DFT results

a rearranged form of amorphous InGaZnO4 with OH, after replacing 3.4 OH per nm² by F, 1.16 nm² cell by r²SCAN+rVV10 (remark: one patch of a glass that a learned potential made) -> mean Bader charge before modification of surface In bonded to 2 F of the added atoms 1.98 e, mean QTAIM (Bader) atomic charge of surface In in the modified surface, 2 added F attached 2.04 e, starting mean length of the surviving In–O back bonds at surface In to which 2 added F will be bonded 2.214 Å, ⟨d(In–O)⟩ of the intact back bonds after modification for surface In bonded to 2 of the added F atoms 2.202 Å
cyclo-[CH<sub>2</sub>CH<sub>2</sub>CH<sub>2</sub>CH<sub>2</sub>CH<sub>2</sub>] on Si-terminated NbSi<sub>2</sub>(10-12) by detailed balance with unit sticking on optB88-vdW//rev-vdW-DF2 (remark: the same calculation in rev-vdW-DF2 missed its lab check on binding energies) -> log10 of the desorption rate constant in s⁻¹ at 200 °C 10.5, log10 of the desorption rate constant in s⁻¹ at 300 °C 11.3, log10 of the desorption rate constant in s⁻¹ at 400 °C 11.9
monoclinic (P21/c) HfO2 with La on 12.5% of the cation sites and W on 6.25% of the cation sites, stress-free, one quasi-random Hf26La4W2O64 cell by r²SCAN+rVV10 (remark: the monoclinic phase is strongly distorted) -> effective coordination number (ECN) of O 2.9, mean bond length at O sites 2.098 Å
gaseous SeEtCl, name: chloro(ethyl)selenium by r²SCAN-D4//ωB97X-D3(BJ) (remark: not checked against measurements) -> IE_v 8.56 eV, adiabatic IP 8.48 eV, vertical electron affinity 0.22 eV, adiabatic electron affinity EA_ad 1.58 eV, anion vertical electron detachment energy (VEDE) 2.83 eV
reaction CoCl<sub>2</sub>* + Si* → CoCl* + SiCl* on Si-terminated CoSi<sub>2</sub>(111) by rev-vdW-DF2 -> Co-Cl bond length in the transition state (breaking bond) 3.50 Å, Cl···Si distance in the TS geometry (bond making) 2.96 Å, transition-state imaginary-mode wavenumber with immobile slab atoms, sign dropped 109 cm-1, net Bader charge on the adsorbate in the activated complex -1.05 e, ZPE difference between transition state and initial state -0.01 eV
gaseous TiI2, name: titanium diiodide by ωB97M-V//ωB97X-D3(BJ) -> IE_v 8.30 eV
splitting of SiFCH<sub>3</sub>* into CH<sub>3</sub>* + SiF* on the mixed nickel/silicon-terminated NiSi(111) surface by RPBE//rev-vdW-DF2 -> transition-state energy relative to the adsorbed reactant 1.16 eV
tetragonal Pt<sub>5</sub>HgP [P4/mmm, No. 123], relaxed using the r2SCAN functional by LAK -> ρ₀λ product along a (constant mean free path approximation) 15.2 ×10⁻¹⁶ Ω m², resistivity–mean free path product for transport along c, constant-λ approximation 17.8 ×10⁻¹⁶ Ω m², resistivity scaling figure of merit ρλ (constant-λ approximation, from orientation-averaged σ) 16.0 ×10⁻¹⁶ Ω m²
the reaction Ni(Me-amd)* → Ni(CH3NC(CH3)NCH2)* + H* on Al/Ni-terminated NiAl(110), Me-amd: N,N'-dimethylacetamidinate by harmonic transition-state theory on optB88-vdW//rev-vdW-DF2 (remark: the same calculation in rev-vdW-DF2 missed its lab check on barriers) -> decadic logarithm of the forward rate coefficient in s⁻¹ at 200 °C 1.0, decadic logarithm of the forward rate coefficient in s⁻¹ at 300 °C 3.1, decadic logarithm of the forward rate coefficient in s⁻¹ at 400 °C 4.5, log10 of the reverse rate constant in s⁻¹ at 300 °C, per site at unit coverages 6.5
gas-phase reaction LaCl2(NHMe) → LaCl2 + NHMe by a collision-limit estimate on r²SCAN-D4//PBE0-D3(BJ) (remark: not checked against measurements) -> log10 of the upper limit to the high-pressure-limit rate constant (s⁻¹) at 200 °C -22.2, log10 of the upper limit to the high-pressure-limit rate constant (s⁻¹) at 300 °C -15.1, log10 of the upper limit to the high-pressure-limit rate constant (s⁻¹) at 400 °C -10.1
gas-phase reaction Mg(dmap)2 + H2O → Mg(OH)(dmap) + Hdmap, dmap: 1-dimethylamino-2-propoxo by transition-state theory on ωB97M(2)//PBE0-D3(BJ) (remark: not checked against measurements; the saddle lies below the separated products; the reactants first form a complex; the barrier from the reactants' complex may be much higher) -> decadic logarithm of the rate per molecule (s⁻¹) at T = 200 °C with 100 Pa of the co-reactant 2.3, decadic logarithm of the rate per molecule (s⁻¹) at T = 300 °C with 100 Pa of the co-reactant 3.7, decadic logarithm of the rate per molecule (s⁻¹) at T = 400 °C with 100 Pa of the co-reactant 4.7
CH<sub>3</sub>NHCH<sub>2</sub>/Ni(111) adsorption system by r²SCAN+rVV10//rev-vdW-DF2 (remark: the same calculation in rev-vdW-DF2 missed its lab check) -> reaction energy to form it from the gases CH<sub>4</sub>, NH<sub>3</sub> and H<sub>2</sub> 1.40 eV